Simulation summary

r2SCAN run on wurtzite ZnO in P63mc, N on O's site next to Si on Zn's site, charge +1, Cs symmetry, local vibrational mode: the 3rd highest of 10, mainly a stretch of O-Si (remark: its lab check passed, but had no case like this) finished: harmonic wavenumber = 765 cm-1, harmonic wavenumber (³⁰Si in place of ²⁸Si at the defect's Si) = 754 cm-1, harmonic wavenumber (¹⁸O in place of ¹⁶O at an O 1.69 Å from the defect's Si) = 759 cm-1
r2SCAN+rVV10 with HSE06 band edges run on galena (PbS) in Fm3̄m, no. 225, W substitutional on Pb (WPb) (remark: a charge may not be stable; this method missed its lab check on levels) finished: zero phonon line (electron capture at charge +4) = 0.43 eV, relaxation energy (electron capture at charge +4) = 0.16 eV, emission width at 300 K (electron capture at charge +4) = 0.21 eV
r2SCAN+rVV10 run on CaF₂ in its bulk form in Fm-3m, etch reaction CaF2(s) + CO(g) → CaF2(CO)(g) finished: overall reaction energy per atom removed = 4.23 eV
rev-vdW-DF2//r2SCAN+rVV10 run on Si(110), with one H on each top Si atom, etch step (*Si)(*SiH)SiI2 → the surface without it + SiI2(g) (SiI2 leaving; once the site has reacted with 1 HI), 1.25 nm² cell (remark: r2SCAN+rVV10 missed its lab check on desorption) finished: reaction energy (to the separated products) = 0.81 eV, desorption energy of the gaseous product = 0.62 eV
r2SCAN run on an O vacancy near the interface of amorphous HfO2 on amorphous Al2O3, 0.9 Å into the amorphous HfO2 from interface 1, at a site bonded to 1 Al + 2 Hf (remark: one site in one model; shallow levels aren't counted; the defect moves or rebonds away from this site; a lower structure may be missing) finished: stable charge with the Fermi level at the VBM of amorphous HfO2 = 2 e, stable charge with the Fermi level at the CBM of amorphous HfO2 = 0.00 e
HSE06 ΔSCF on r2SCAN geometries run on zinc-blende ZnSe in F-43m, Al on Zn's site next to In on Zn's site, charge 0, atom: In with 4 Se at 2.67 to 3.35 Å, 1 Al at 2.76 Å and 2 Zn at 3.23 Å, part of the defect (remark: such values missed their lab check, which had only other elements) finished: core-level In 3d binding-energy shift (relative to In on Zn's site at charge +1) = -1.57 eV
PBEsol run on polar orthorhombic (Pca21) Hf0.5Zr0.5O2 with Ti on 12.5% of the cation sites, (001) film at -2% biaxial strain, one quasi-random Hf14Zr14Ti4O64 cell (remark: not checked against measurements) finished: mean static permittivity (at fixed strain) = 25.8, static permittivity normal to the film (at fixed strain) = 27.0, mean optical permittivity = 5.64, static permittivity along the long axis a (at fixed strain) = 23.0, static permittivity along b (at fixed strain) = 27.5, static permittivity along the polar axis c (at fixed strain) = 27.0
TASK on r2SCAN+rVV10 geometries run on γ-InSe (R3m) with Cd on 6.25% of the In sites (1.1×10²¹ cm⁻³), bulk layered crystal, periodic array of neutral dopants, site beside 3 Se and 1 In (in its layer's lower half, along z), at the undoped r2SCAN+rVV10 lattice, site symmetry 3m, no spin-orbit coupling (remark: not checked against measurements; another form is close in energy, and other methods may prefer it) finished: spectral weight kept by the unfolded band (at the Fermi surface) = 64 %, share of the band on Cd (at the Fermi surface) = 8.1 %, share of the band on the replaced atom before doping (at the Fermi surface) = 1.8 %
HSE06 run on Si dangling bond (backed by two O and one Si) with added Br near the interface of SiO2 on Si(110), d_int = 1.4 Å (in a-SiO₂, from interface #1) (remark: one site in one model; shallow levels aren't counted; a lower structure may be missing) finished: stable charge across the gap of Si = 0.00 e
PBEsol run on nickel silicide NiSi₂ in Fm3̄m, no. 225, Co randomly substituted for Ni, 2.9 defects per 100 lattice sites, i.e. 9% of the Ni sublattice finished: shortest distance from Co to the nearest Co = 3.81 Å, shortest distance from Co to the nearest Ni = 3.79 Å, shortest distance from Co to the nearest Si = 2.29 Å, shortest distance from Ni to the nearest Ni = 3.78 Å, shortest distance from Ni to the nearest Si = 2.31 Å, shortest distance from Si to the nearest Si = 2.63 Å
LDA on PBEsol geometries run on zirconium nitride ZrN in Fm3̄m, no. 225, Ti randomly substituted for Zr, 12.0 defects per 100 lattice sites, i.e. 24% of the Zr sublattice finished: density of states at the Fermi level = 0.37 states/(eV atom)
RPBE on r2SCAN geometries run on vanadium nitride VN in P6̄m2, no. 187, solute Ir atoms, element-rich limits at μ_i = μ_i(pure element) or where a vacancy formation energy reaches zero, other compounds neglected (remark: the same calculation in r2SCAN missed its lab check) finished: equilibrium activation energy of diffusion by V vacancies, from its most stable site (V-rich) = 6.12 eV, equilibrium activation energy of diffusion by V vacancies, from its most stable site (N-rich) = 4.18 eV
HSE06 run on (Si2O)≡P in place of (Si2O)≡Si• near the HfSiO₄/Si(001) interface, 0.6 Å from the bottom HfSiO₄/Si(001) interface (interface 2), on the Si side (remark: one site in one model; not checked against measurements) finished: passivation reaction energy (negative if exothermic) exchanging atoms with black P and Si (Fermi level at mid-gap of Si) = -0.44 eV
PBEsol run on β-Si₃N₄(0001) covered with NH₂ (6.0 nm⁻²) and NH (6.0 nm⁻²), band of the antisymmetric deformation of CH3 bonded to C (mixed with the umbrella of CH3 bonded to O; antisymmetric deformation of CH3 bonded to O; 5 modes per cell) at the reacting site after the step N-H* + Hf(MeCp)2Me(OMe) → N-Hf(MeCp)2(OMe)* + CH4, lateral cell size 1.5 nm² (remark: not checked against measurements; the product may have lower forms) finished: infrared intensity (per cell, field normal to the surface) = 13 km/mol
ωB97M-V/SMD//B3LYP-D4 run on second intermediate in the aqueous cleavage of the Ge-N bond of GeF3-NH2 (a cluster model of the oxidised surface of a nitride of Ge) by OH⁻, 3 further explicit waters, etchant at 1 mol/L, associative path; at this point: adduct finished: Ge-N Wiberg bond order (bond to the leaving group) = 0.71, intrinsic atomic orbital charge on the central Ge = 1.75 e, intrinsic atomic orbital charge on the leaving N = -0.94 e
HSE06 on r2SCAN geometries run on amorphous gallium zinc oxide with an atomic Ga:Zn ratio of 1:1, O atom (bonded to 1 Ga and 2 Zn; 3.66 Å from the defect) at an O vacancy (charge +2; the missing O was bonded to 1 Ga and 3 Zn; nearest metals Ga at 2.1 Å, Zn at 2.2 Å, Zn at 2.3 Å, Zn at 2.4 Å and Zn at 3.7 Å) (remark: such values missed their lab check; a learned potential made the glass) finished: quadrupole coupling C_Q of ¹⁷O = 5.92 MHz
r2SCAN-D4//ωB97X-D3(BJ) run on the gas-phase protolysis Ni(CH2CHCH2)Cp + PH3 → Ni(CH2CHCH2)(PH2) + CpH (remark: the same calculation in ωB97M-V missed its lab check on transition metals' reaction enthalpies) finished: reaction enthalpy at 298 K = 136.5 kJ/mol
r2SCAN run on Ru-Ti compound RuTi in Pm3̄m, no. 221, vacancy-mediated Pd diffusion, occupying the Ru lattice site, associated with a missing Ru atom (remark: this method missed its lab check; an upper bound) finished: activation energy of diffusion at a fixed vacancy concentration = 3.94 eV
TASK on r2SCAN+rVV10 geometries run on wurtzite-phase AlN (0001) layer between two grounded Ru (0001) contacts, 8 cation planes thick, hcp Ru strained to fit the film, abrupt single-domain model, with 1 N added for each outermost cation at its top interface (remark: not checked against measurements) finished: difference between the polarities in the two interfaces' mean electron barrier (polarized up minus down) = -0.07 eV
r2SCAN-D4/SMD//B3LYP-D4 with 12 explicit outer waters run on acid dissociation [Ru(SO₄)₂(H₂O)₄]⁻ ⇌ [Ru(SO₄)₂(OH)(H₂O)₃]²⁻ + H⁺ in aqueous solution, ligand, in any protonation state: sulfate (remark: the same calculation in ωB97M-V/SMD missed its lab check; the method's mean absolute error on like measurements is 2.6 log units) finished: pKa at 25 °C = 6.0
harmonic transition-state theory on optB88-vdW//rev-vdW-DF2 run on elementary step SiCl₃OH* → SiCl₃* + OH* over the Si termination of Mo₃Si(110) in the presence of preadsorbed oxygen (11.8 atoms/nm²), simulation cell of 1.35 nm² in the surface plane (remark: the same calculation in rev-vdW-DF2 missed its lab check on clean surfaces' barriers; the surface itself rearranges; it may split as it lands; the layer has a lower arrangement that the search missed; only an estimate, as no saddle converged) finished: log10 of the forward rate constant in s⁻¹ (200 °C) = -7.5, log10 of the forward rate constant in s⁻¹ (300 °C) = -3.9, log10 of the forward rate constant in s⁻¹ (400 °C) = -1.3
r2SCAN on HSE06 geometries run on h-BN in P63/mmc, Si on B's site next to Si on B's site, at the measured lattice, charge +1, spin 1/2, about C1 symmetry, nucleus: N with 2 B at 1.43 Å and 1 Si at 1.69 Å, 1.69 Å from the atom with the most spin finished: quadrupole coupling eQVzz/h of ¹⁴N = -1.18 MHz, net spin on the atom (in its Voronoi cell) = 0.057 electrons
harmonic transition-state theory on rev-vdW-DF2 run on the reaction CO2* → CO* + O* on Ni/Si-terminated NiSi(111) precovered with 8.6 CO per nm², 1.16 nm² cell (remark: this method missed its lab check on clean surfaces' barriers; any barrier to entering the layer is left out) finished: log10 of the reaction probability per collision from the gas (300 °C, if the layer doesn't block it) = -3.7
PBEsol run on wurtzite Al₀.₇₅Sc₀.₂₅N co-doped with Hf on 4.17% of cation sites and C on 4.17% of anion sites, zero pressure, single Al₃₄Sc₁₂Hf₂C₂N₄₆ SQS realization, uniform (no nucleation or domain walls) switching through the layered hexagonal structure (remark: not checked against measurements) finished: switching barrier = 72.9 meV per formula unit, energy of the reversed state relative to the start, with the dopants left in place = 1.0 meV per formula unit, spontaneous polarization (half the charge switched along c) = 108.2 μC/cm²
r2SCAN + transition-state theory with a kT/h prefactor run on V_O defect in the vicinity of the interface between Al₂O₃ and the As-terminated (001) surface of In₀.₅Ga₀.₅As, 1.8 Å into the amorphous Al2O3 from interface 1, the upper As-terminated (001) face of In0.5Ga0.5As against Al2O3, total charge +2, reaction: H in the O vacancy + H on a nearby anion → the vacancy + H2 (remark: one path at one site in one model; the H2 is bound to the site; the reactants have a lower arrangement; not checked against measurements) finished: log10 of the zero-point-corrected forward rate per second (at 125 °C) = 7.3, log10 of the zero-point-corrected forward rate per second (at 400 °C) = 9.8
r2SCAN run on hafnium zirconium oxide HfZrO₄ in Pc, no. 7, Y–Al complex (YZr–AlZr), chemically ordered alloy, most stable configuration at every charge state (remark: the pair may not be bound; its two charges lie on unlike sites or axes; not checked against measurements) finished: transition level above valence band (0/-2) = 0.58 eV, pressure coefficient of the transition level's height above the valence band (0/-2) = -5 meV/GPa, pressure coefficient of the transition level's depth below the conduction band (0/-2) = 18 meV/GPa
HSE06 run on monoclinic Ga₂O₃, Li–Be complex (LiGa–BeGa), charge 0, spin 1/2, on the Ga site with 4 O at a mean 1.84 Å and the Ga site with 4 O at a mean 1.84 Å, about C1 symmetry, nucleus: O with 2 Ga at 1.87 to 1.96 Å and 1 Li at 1.93 Å, with the most spin finished: isotropic ¹⁷O hyperfine coupling a = -77.1 MHz, axial ¹⁷O hyperfine coupling b (A∥ = a + 2b) = -103 MHz, quadrupole coupling eQVzz/h of ¹⁷O = -8.97 MHz, field-gradient asymmetry η = 0.71, net spin on the atom (in its Voronoi cell) = 0.655 electrons, net s spin on the atom (in its PAW sphere) = 0.014 electrons
PBEsol run on amorphous SiO2 with 4.1 OH per nm², band of the O-C stretch of CH3 bonded to O (mixed with the bend of OH bonded to Si; the highest in wavenumber of 3 such; one mode per cell) at the reacting site before the step O-H* + O-Hf(OMe)3* → (O)2Hf(OMe)2* + MeOH (earlier: Hf(OMe)4 monomer binds at O-H and loses OMe as MeOH), 1.5 nm² cell (remark: not checked against measurements; one small patch, and a learned potential made the glass; rough, from few k-points) finished: infrared intensity (per cell, summed over both in-plane directions) = 260 km/mol
PBEsol run on 3-atom Re cluster on clean W₂N(001) in the tetragonal β-Mo₂N structure type, lowest-energy motif found, surface reactions not excluded (remark: it reacts with the surface, and a lower structure may well be missing; the surface is metastable, as it has a lower form) finished: shortest Re-Re distance within the cluster = 2.94 Å, shortest distance to a surface N atom = 1.91 Å, net Bader charge on the cluster = 0.01 e, net Hirshfeld spin moment on the cluster = 0.0 μB, adhesion energy against the free cluster frozen in this shape (positive if bound) = 21.32 eV
r2SCAN on HSE06 geometries run on zircon-type HfSiO₄, Ge substitutional on Hf (GeHf), charge +1, spin 1/2, about C1 symmetry, nucleus: O with 1 Si at 1.67 Å and 1 Hf at 2.16 Å, with the most spin (remark: in a test radical the isotropic part was over 25% off the all-electron value) finished: isotropic ¹⁷O hyperfine coupling a = -78.4 MHz, axial ¹⁷O hyperfine coupling b (A∥ = a + 2b) = -96.8 MHz
DD-RSH-CAM run on 3R-MoS2 in R3m, B on Mo's site (remark: this method missed its lab check) finished: transition level below conduction band (-1/-2) = 0.46 eV
PBEsol ΔSCF on r2SCAN+rVV10 geometries run on distorted, bare (100) slab of cubic TaN, surface Ta atom (bonded to 5 N, and to O of the adsorbate; 0.6 Å below the adsorbate-free surface's top heavy atom) beside intact adsorbed SiMe3(OMe), θ = 0.65 nm⁻² (remark: its lab check passed, but had no case like this; the thin slab distorts; the surface is metastable, as it has a lower form; the slab is probably too thin, so it may be 0.4 eV off; at best metastable, as a reacted form is lower) finished: core-level Ta 4f7/2 binding-energy shift (relative to the substrate's own line) = 0.00 eV